r2SCAN+rVV10 gives CuMg$_{2}$AlTe$_{4}$ in I$\bar{4}$2m a formation energy of -0.69 eV atom⁻¹.
r2SCAN+rVV10 gives LiAl(SO3)2·10H2O in P1 a theoretical density of 1.99 g/cm^3, a signed distance to the hull of all other phases (positive above) of 51 meV per atom and a cohesive energy of 3.88 eV atom⁻¹.
G0W0@r2SCAN (with r2SCAN's spin-orbit coupling added) predicts that AgNbO3 in I41 has a calculated smallest direct gap from G0W0 with spin-orbit coupling of 3.83 eV and a calculated ΔE$_{g}$ (direct minus fundamental, SOC-corrected G0W0) of 0.40 eV.
DFT-r2SCAN predicts that Lu$_{3}$InC in P6$_{3}$/mmc has a theoretical density of 9.76 g/cm^3, a signed distance to the hull of all other phases (positive above) of 98 meV per atom, a cohesive energy of 5.21 eV atom⁻¹ and a DOS at E$_{F}$ of 0.14 per eV per atom.
In the lab, CuO (C2/c) shows a density of 6.43 g/cm³ (specific gravity). r2SCAN+U predicts that CuO in Pm$\bar{3}$m has a theoretical density of 6.66 g/cm^3, a signed distance to the hull of all other phases (positive above) of 413 meV per atom and a DOS at E$_{F}$ of 0.09 per eV per atom.
DFT-r2SCAN predicts that ScNi4S2 in P42/mnm has a net spin moment of 0.00 Bohr magnetons per atom.
DFT-r2SCAN predicts that NiRhAl$_{2}$ in P4/mmm has a shear modulus μ of 90 GPa and an E-modulus of 233 GPa.
r2SCAN+rVV10 gives CoTa$_{2}$S$_{6}$ in P$\bar{1}$ a V/N of 19.6 Å³/atom.
DFT-HSE06 predicts that Pb2PoS in R-3m (remark: without spin-orbit coupling) has a calculated bandgap of 0.68 eV.
DFT-r2SCAN predicts that Sc$_{2}$VN$_{3}$ in P$\bar{3}$m1 has a V/N of 10.4 Å³/atom.
In experiments on Fe3O4 (magnetite, Fd-3m), the formation enthalpy is -1117.1 kJ/mol (298 K). r2SCAN+U gives Fe$_{3}$O$_{4}$ in R$\bar{3}$ a formation energy of -1.57 eV atom⁻¹.
DFT-r2SCAN gives the (10$\bar{1}$1) surface of CaBe$_{5}$P$_{4}$ in R3m (remark: may be polar) a surface energy per unit area of 0.58 J/m².